formula	symmetry	functional	result
TaNbZn	Cmmm	DFT-r2SCAN	principal component of the electric field gradient at the niobium site -3.37 ×10²¹ V/m²; niobium electric field gradient (EFG) asymmetry parameter 0.27; abs(C<sub>Q</sub>) for Nb 26.0 MHz; highest ν<sub>NQR</sub>(Nb) 4.32 MHz; principal component of the electric field gradient at the zinc site -1.66 ×10²¹ V/m²; zinc electric field gradient (EFG) asymmetry parameter 0.72
Au<sub>2</sub>FeLa<sub>6</sub>	P2<sub>1</sub>/c	DFT-r2SCAN	number of electrons in occupied 5d states per Au atom 9.5; mean energy of the filled gold 5d states measured from the Fermi level -4.99 eV
Y<sub>2</sub>C	Cmcm	DFT-r2SCAN	unscreened intraband plasma energy 1.84 eV; smallest principal Drude plasma energy ħω_p 1.39 eV; lowest volume plasmon energy E<sub>p</sub> 11.65 eV; solar absorptance of an opaque sample 61 %; visible light transmittance of a 10 nm film 44 %; width of the energy range where the principal components of Re ε differ in sign 0.00 eV
ZnMnTeSe	R3m	r²SCAN+rVV10	mean atomic volume 26.4 Å^3/atom
AlPt<sub>3</sub>Mg<sub>2</sub>	Cmmm	DFT-r2SCAN	average QTAIM atomic volume of Mg 5.2 Å3; average QTAIM atomic volume of Pt 25.0 Å3; average QTAIM atomic volume of Al 5.0 Å3
Al<sub>4</sub>Pd<sub>2</sub>ScCa	Amm2	DFT-r2SCAN	mean atomic volume 18.3 Å^3/atom
GdPbLiSe<sub>3</sub>	C2/m	r²SCAN+rVV10	mean atomic volume 25.3 Å^3/atom
BiCdSr<sub>2</sub>Sb	Cmc2<sub>1</sub>	r²SCAN+rVV10 shifted to the HSE06 gap	theoretical absorption edge offset above E<sub>g</sub> 0.14 eV; direct absorption edge (α = 10 μm⁻¹) 1.89 eV; direct optical absorption coefficient α at λ = 589 nm 15 per μm; ideal PCE at 0.5 μm absorber thickness (direct transitions only) 20.7 %